BeGa2GeN4 in I-42m, temperature: 300 by Boltzmann equation in r2SCAN+rVV10 -> average κ_lat (r2SCAN+vdW, 300 K) 81.3 W/(m·K), smallest eigenvalue of the κ_L tensor at 300 K (r2SCAN-BTE) 77.83 W/(m·K), κ_L anisotropy (max/min) at 300 K from the r²SCAN phonon BTE 1.14, mean relative phonon linewidth at 300 K (BTE, r2SCAN) 0.28 %, fraction of the phonon thermal conductivity carried by interband tunneling at 300 K (r2SCAN BTE) 0.20 %
CsBaP in Pbcn, temperature: 300 by Boltzmann equation in r2SCAN+rVV10 -> average κ_lat (r2SCAN+vdW, 300 K) 0.61 W/(m·K), smallest eigenvalue of the κ_L tensor at 300 K (r2SCAN-BTE) 0.52 W/(m·K), κ_L anisotropy (max/min) at 300 K from the r²SCAN phonon BTE 1.42, mean relative phonon linewidth at 300 K (BTE, r2SCAN) 3.18 %, fraction of the phonon thermal conductivity carried by interband tunneling at 300 K (r2SCAN BTE) 21.14 %